HSE06 gives interstitial H next to antisite Si on the C sublattice in 4H-carborundum in P6$_3$mc (4H polytype, charge 0, spin 1/2, on the hexagonal site of C, about Cs symmetry, nucleus: Si with 3 C at 1.85 to 1.88 Å and 1 Si at 2.19 Å, 3.81 Å from the atom with the most spin) (remark: this charge is never the stable one) a net unpaired spin inside the atomic Voronoi polyhedron of 0.137 electrons, a net s-electron spin within the atom's projector augmented-wave sphere of 0.016 electrons, an integrated p spin density inside the atomic PAW sphere of 0.067 electrons and an atomic d spin population ρ$_d$ (PAW sphere) of 0.005 electrons.
r2SCAN on HSE06 geometries gives a vacancy next to a substitutional S impurity in elemental silicon-I (charge +1, spin 1/2, about Cs symmetry, nucleus: Si with 3 Si at 2.36 to 2.48 Å, 3.66 Å from the atom with the most spin, mean of 2 alike) a net unpaired spin inside the atomic Voronoi polyhedron of 0.029 electrons.